Calculated properties

formula; system; method; N(E) within ~0.2 eV of E_F [states/eV per atom]
hcp copper; (0001) surface, 22.7 Å thick; LDA; 0.307